Computed values

According to DFT (r2SCAN), ZrAsO₄ in No. 8 (calculated at 300 K) has a frequency below which phonons contribute 50% of κL in 100 nm grains of 71 cm⁻¹ and a frequency below which phonons contribute 90% of κL in 100 nm grains of 207 cm⁻¹.
According to r2SCAN+rVV10, Sr₅Al₂As₆ in No. 55 (calculated at 600 K) has a frequency below which phonons contribute 50% of κL in 100 nm grains of 50 cm⁻¹ and a frequency below which phonons contribute 90% of κL in 100 nm grains of 124 cm⁻¹.
According to r2SCAN+U, Mg₁₄NiVO₁₆ in No. 123 (calculated at 600 K) has a frequency below which phonons contribute 50% of κL in 100 nm grains of 159 cm⁻¹ and a frequency below which phonons contribute 90% of κL in 100 nm grains of 384 cm⁻¹.
According to r2SCAN+rVV10, SrCaMgSbP in No. 36 (calculated at 300 K) has a frequency below which phonons contribute 50% of κL in 100 nm grains of 57 cm⁻¹ and a frequency below which phonons contribute 90% of κL in 100 nm grains of 170 cm⁻¹.
According to DFT (r2SCAN), Co₂FeS₄ in No. 227 (calculated at 600 K) has a frequency below which phonons contribute 50% of κL in 100 nm grains of 91 cm⁻¹ and a frequency below which phonons contribute 90% of κL in 100 nm grains of 225 cm⁻¹.
At the DFT (r2SCAN) level, olivine-type Mn₂GeSe₄ (calculated at 600 K) shows a frequency below which phonons contribute 50% of κL in 100 nm grains of 40 cm⁻¹ and a frequency below which phonons contribute 90% of κL in 100 nm grains of 98 cm⁻¹.
According to r2SCAN+rVV10, CdIn₄Sb₄Se in No. 160 (calculated at 300 K) has a frequency below which phonons contribute 50% of κL in 100 nm grains of 41 cm⁻¹ and a frequency below which phonons contribute 90% of κL in 100 nm grains of 97 cm⁻¹.
According to DFT (r2SCAN), holmium oxysulfate in No. 15 (calculated at 300 K) has a frequency below which phonons contribute 50% of κL in 100 nm grains of 91 cm⁻¹ and a frequency below which phonons contribute 90% of κL in 100 nm grains of 433 cm⁻¹.